Simulation summary

| Crystal | Space group | Case | Theory | Shortest He-Si distance [Å] | Shortest He-Ni distance [Å] | Distance of He from the nearest ideal Si site (a vacated one) [Å] | Length of He's hop [Å] |
|---|---|---|---|---|---|---|---|
| Ni1 Si2 | Fm-3m | He hopping between interstitial positions, kick-out of Si by He, highest saddle point for 3D diffusion, He coordinated by 4 Si and 3 Ni, host Si atoms displaced from their lattice sites | DFT (r2SCAN) | 2.22 | 2.24 | 0.97 | 2.24 |